[HSE06] H interstitial near the Al2O3/Al0.25Ga0.75N(0001) interface, 1.2 Å inside the amorphous Al2O3 from interface 1, where it meets the Ga face (0001) of Al0.25Ga0.75N, charge +1 geometry bonded to 1 O, charge -1 geometry bonded to 1 Al (remark: one site in one model; one charge is only metastable; the H stays a proton, with its electrons on the stack's own atoms; this method missed its lab check; includes rebonding): vertical trap level above E_V of Al0.25Ga0.75N, charge state 0 → +1 = 2.63 eV, E_rel (q: 0 → +1, after the vertical transition) = 1.26 eV, mass-weighted displacement ΔQ between charge states +1 and 0 = 3.6 amu^½ Å